DFT results

Within TASK, interstitial Ga near the interface of amorphous HfO2 on amorphous InGaZn4O7 (5.0 Å into the amorphous HfO2 from interface 1, bonded to 6 O at charge +3) (remark: one site in one model; shallow levels aren't counted) is found to have a stable charge across the gap of amorphous InGaZn4O7 of 3 e.
Within TASK, Sn on Zn's site near the interface of amorphous Al2O3 on amorphous InGaZn4O7 (7.0 Å into the amorphous InGaZn4O7 from interface 2, at a site bonded to 4 O) (remark: one site in one model; shallow levels aren't counted) is found to have a stable charge across the gap of amorphous InGaZn4O7 of 2 e.